low-density a-InGaZnO₄ model with ρ = 5.53 g·cm⁻³, H atom (neighbours Zn at 1.67 Å (which has 3 O), Zn at 1.67 Å (1 O); nearest O at 2.45 and 2.85 Å) at an O vacancy holding one H (charge -1; as H on metal; the missing O was bonded to 1 In and 2 Zn; nearest metals Zn at 1.2 Å, In at 1.9 Å, Zn at 2.1 Å, Ga at 3.1 Å and Zn at 3.7 Å) | LAK on r²SCAN geometries (remark: such values missed their lab check, which had only other elements; a learned potential made the glass; metals trap two of the electrons, and in HSE06 such forms are almost never as stable as charge +1; includes a lasting rearrangement of the glass) | nuclear quadrupole coupling constant C_Q of ²H 0.055 MHz | electric field gradient asymmetry parameter 0.53